Computed values

Formula  Symmetry  Method  Real permittivity ε′ at 633 nm  Absorptive part ε2 of the complex permittivity for 633 nm light
C15 GdPt₂  -  DFT (r2SCAN)  2.7  33
La₂ZrIr₄Ge₃  P-4m2  DFT (r2SCAN)  9.9  14
TmAgPb  P-62m  DFT (r2SCAN)  11  21
Sr3MgZn8  R3m  DFT (r2SCAN)  -18  19